DFT results

r2SCAN gives Ta replacing Si in zinc-blende Si0.5Ge0.5 (an ordered alloy, charge +1, atom: Ge with 4 Si at 2.39 to 2.45 Å and 1 Ta at 3.00 Å, 3.0 Å from the defect) (remark: leaves out electrons in basins with no nucleus) a ground-state partial charge on germanium from Bader analysis of -0.40 e and a shift in the QTAIM atomic charge of Ge from its value in the defect-free crystal of -0.05 e.

r2SCAN predicts that the P-F pair (P_Ge–F_i) in α-Ge (experimental lattice constants, q = 0) has a QTAIM charge of a single Ge atom 0.3 Å away from the defect centre of 0.41 e, an average Bader charge of 3 Ge atoms 2.5 Å from the defect center of 0.04 e, an average Bader charge of 3 Ge atoms 3.9 Å from the defect center of 0.16 e, an average Bader charge of 3 Ge atoms 4.1 Å from the defect center of 0.14 e, a QTAIM charge of a single Ge atom 4.6 Å away from the defect centre of 0.00 e and an average Bader charge of 3 Ge atoms 4.8 Å from the defect center of 0.04 e.

r2SCAN predicts that Y replacing Ge in rutile GeO2 (space group P4_2/mnm) (charge -1, atom: Ge with 6 O at 1.82 to 1.94 Å, 2.9 Å from the defect) has a ground-state partial charge on germanium from Bader analysis of 2.60 e and a shift in the QTAIM atomic charge of Ge from its value in the defect-free crystal of 0.02 e.